DFT results

Re₂N (rhenium nitride) in No. 194; PET-MAD-S 1.6 (machine-learned potential); ΔHf -0.1 eV per atom; vs experiment: Re2N (phase not stated): formation enthalpy 1 kcal/mol (298 K)
YSc₃BN₅ in No. 160; WC (remark: doubtful: it includes the strain energy of another functional's geometry); ΔHf -1.5 eV per atom